formula & symmetry & case & theory & result \\
\hline
Nb3GaC & Cmcm, no. 63 & - & r2SCAN & r2SCAN electron-phonon resistivity at 300 K in the lowest-resistivity direction, including any SOC correction 37.62 μΩ-cm \\
HgZnSeS & R3m, no. 160 & - & r2SCAN+rVV10 & phonon thermal conductivity κ_ph in the direction where it is highest, from the Boltzmann equation with r2SCAN at 300 K 2.06 W/(m·K) \\
MnCoNi6 & Fm-3m, no. 225 & - & r2SCAN & cell volume per atom 11 A^3/atom \\
CuAl6Ge2 & P-62m, no. 189 & - & r2SCAN, from the optical spectrum & Drude plasma energy ħω_p 6.63 eV \\
MoReSi2 & P4mm & (101) surface & r2SCAN & γ_surf 2.6 J/m^2 \\
Pt2Ga2Al(01-11) surface & P-3m1, no. 164 & - & r2SCAN & vacuum work function 4.5 eV \\
NaBiFeTaO6 & R3, no. 146 & - & r2SCAN+U, with HSE06's ε∞ & highest phonon frequency at Γ with the non-analytical term correction 838 cm⁻¹ \\
Fe5CoB2 & Amm2 & - & r2SCAN & formation energy from the elements -0.2 eV/atom \\
Ag2PbTe2 & P-3m1 & - & r2SCAN & cell volume per atom 29 A^3/atom \\
TaCrB2 & Amm2, no. 38 & - & r2SCAN & density 10.77 g/cm3; cohesive energy 6.53 eV/atom; density of states at the Fermi level 0.52 per eV per atom \\
AgCuRh2O4 & R-3m, no. 166 & - & r2SCAN & cell volume per atom 12 A^3/atom \\
HfMo6S8 & R-3 & - & r2SCAN & net magnetization 0.0 Bohr magnetons per atom \\